DFT results

Task: estimate the rev-vdW-DF2 result for the reaction Ru(dmbd)(CO)3* → Ru(CO)3* + dmbd* on Al-terminated RuAl(100) precovered with 1.2 dmbd per nm² (1.61 nm² cell, dmbd: 2,3-dimethylbutadiene) (remark: this method missed its lab check on clean surfaces' barriers; any barrier to entering the layer is left out).
Answer: E_TS − E(gas-phase reactant) -0.61 eV

Q: What does RPBE//rev-vdW-DF2 give for HCOOH(ad) → COOH(ad) + H(ad) on Cp/Rh(111) (Cp precoverage 1.9 × 10¹⁴ cm⁻²) (lateral cell area: 1.57 nm²) (remark: any barrier to entering the layer is left out)?
A: The E_TS − E(gas-phase reactant) is 0.64 eV.

Q: What does RPBE//rev-vdW-DF2 give for the reaction HCOOH* → COOH* + H* on Ir(111) precovered with 1.9 hfac per nm² (1.61 nm² cell, hfac: hexafluoroacetylacetonate) (remark: any barrier to entering the layer is left out)?
A: The E_TS − E(gas-phase reactant) is 1.04 eV.

Q: What does RPBE//rev-vdW-DF2 give for the HCOOH* → HCOO* + H* step on the (10-15) facet of Ru precovered with 1.2 DMBD per nm² (1.69 nm² cell, dmbd: 2,3-dimethylbutadiene) (remark: any barrier to entering the layer is left out)?
A: The E_TS − E(gas-phase reactant) is -0.19 eV.